Computed values

Within N12, C2 Cr3 N2 Ti5 (C2, #5) is found to have a density of states within about 0.4 eV of the Fermi level of 0.846 states/eV per atom, a spin polarisation near the Fermi level of 7.29 % and a largest spin moment on one atom of 1.185 μB. intermetallic Sc₄Ag₂CuAl (R3̄m, #166) was studied in HSE06 hybrid DFT, where its formation energy equals -0.34 eV per atom. Within HSE06 hybrid DFT, intermetallic Zr₂CoNi (Amm2, #38) (ε_[001] = -3%, uniaxial) is found to have a calculated band gap of 0.00 eV. the cesium manganese iron oxide CsMnFeO₆ (P3̄1m, #162) (at the lattice parameters of CsMnOsO₆) was studied in BEEF-vdW (remark: doubtful), where its net magnetic moment equals 0.43 μB per atom. CsY5S8 (C2/m) (-3.6% biaxial strain in the (001) plane) was studied in PET-OMat-S (machine-learned potential), where its volume equals 26.5 Å³ per atom. S2 Se1 Te1 Zn4 (P3m1, #156) ([0001] axis strained by +2%, remaining dimensions unchanged) was studied in r2SCAN meta-GGA, where its mean distance to the nearest neighbour equals 2.413 Å, its shortest distance from S to its first shell of neighbours equals 2.345 Å and its longest distance from S to its first shell of neighbours equals 2.415 Å. ZrSi (zirconium monosilicide) (Cmmm, #65) (at the lattice parameters of TiSi) was studied in r2SCAN meta-GGA, where its transverse speed of sound in a polycrystal equals 3.953 km/s and its elastic Debye temperature equals 541.4 K. Within DFT-LDA, S5 Te3 V3 Zr1 (P3m1, #156) is found to have a net magnetic moment of 0.16 μB per atom. CH₂As₄ (P1, #1) was studied in rev-vdW-DF2, where its bulk modulus equals 14 GPa. Within DFT (PBEsol), ThOF₂ (thorium oxyfluoride) (Pmmn, #59) is found to have a volume of 12.4 Å³ per atom. the barium iron lead oxide Ba₂FePbO₆ (Fm3̄m, #225) (at 12 GPa) was studied in HSE12s (remark: not the ground state), where its largest spin moment on one atom equals 3.837 μB. Within optB88-vdW, the palladium tantalum sulfide Pd₃Ta₂S₈ (P3̄m1, #164) is found to have a calculated band gap of 0.94 eV.